Computed values

Ge1 Si3 Ti4 Y4 (I4mm) was studied in LDA, where its calculated band gap equals 0.00 eV.